Ag₂SnSbTe₄ (P2/m, No. 10), neutral Ag vacancy (site 1 of 2), 32-atom supercell, elemental reference states by PET-MAD-S 1.6 (machine-learned potential) => formation energy 0.12 eV
BaAg₂SiSTe₃ (P1, No. 1), neutral S-on-Si antisite, 32-atom supercell, elemental reference states by r2SCAN (remark: doubtful: it includes the strain energy of another functional's geometry) => formation energy 2.53 eV
trigonal Ge₄Sb₂Te₇, neutral Te-on-Sb antisite, 52-atom supercell, elemental reference states by r2SCAN+rVV10 => formation energy 1.09 eV
RbKAuSb (P2₁/m, No. 11), neutral K vacancy, 32-atom supercell, elemental reference states by r2SCAN+D4 => formation energy 1.70 eV
CdZn₅Te₆ (P3m1, No. 156), neutral Zn self-interstitial, 36-atom supercell, elemental reference states by r2SCAN => formation energy 2.02 eV
Rh14CuAl (P4/mmm), neutral Rh vacancy (site 3 of 5), 32-atom cell, from the pure elements by PBEsol => formation energy 1.89 eV
Ta₂TiC₃ (Pmmm, No. 47), neutral Ti-on-Ta antisite (site 2 of 3), 48-atom supercell, elemental reference states by PBEsol => formation energy -0.48 eV
YSc₂Ga₃N₆ (C2/m, No. 12), neutral Ga vacancy (site 1 of 2), 36-atom supercell, elemental reference states by HSE06 (remark: doubtful: it includes the strain energy of another functional's geometry) => formation energy 6.94 eV
Ag₂TeS₂Se (Cc, No. 9), neutral Ag vacancy (next to 3 S and 1 Se), 48-atom supercell, elemental reference states by PBEsol => formation energy 0.72 eV
Cs₃CoH₆ (Fm3̄m, No. 225), neutral H vacancy, 30-atom supercell, elemental reference states by HSE06 (remark: doubtful: it includes the strain energy of another functional's geometry) => formation energy 0.77 eV
Ga₇PAs₄Sb₂ (C2, No. 5), neutral As-on-Sb antisite (site 2 of 2), 28-atom supercell, elemental reference states by r2SCAN+SOC (remark: doubtful: it includes the strain energy of another functional's geometry) => formation energy -0.60 eV
Ba₈AgAs₅ (I4̄, No. 82), neutral Ag-on-As antisite (site 2 of 2), 28-atom supercell, elemental reference states by MS0 (remark: doubtful: it includes the strain energy of another functional's geometry) => formation energy 2.91 eV
MgV4AlC2 (P-6m2), neutral Al vacancy, 32-atom cell, from the pure elements by PBEsol => formation energy 3.10 eV
TaMo3S4Te4 (Pm), neutral Te vacancy (site 2 of 4), 24-atom cell, from the pure elements by r2SCAN (remark: doubtful: it includes the strain energy of another functional's geometry) => formation energy 1.86 eV
Pd₃Ni₃Sn₂ (Pmmm, No. 47), neutral Pd vacancy (next to 6 Ni, 2 Pd and 4 Sn), 32-atom supercell, elemental reference states by GAM (remark: doubtful: it includes the strain energy of another functional's geometry) => formation energy 2.03 eV
Hf₂TiTe₆ (P3̄m1, No. 164), neutral Te vacancy (site 2 of 3), 36-atom supercell, elemental reference states by HSE06+D3(BJ) (remark: doubtful: it includes the strain energy of another functional's geometry) => formation energy 2.97 eV